Compound & Symmetry & Case & Functional & Result \\
\hline
ZrMo2Se8 & C2/m & - & r²SCAN+D3(BJ) & lowest zone-center optical phonon frequency (negative if imaginary) -78.81 cm^-1 \\
NaAl2S3I & Cm & (001)-plane biaxial strain: -1.5% & DFT-PBEsol & lowest zone-center optical phonon frequency (negative if imaginary) 36.82 cm^-1; ⟨ε∞⟩ 4.120; static refractive index n(0) averaged over directions 2.030 \\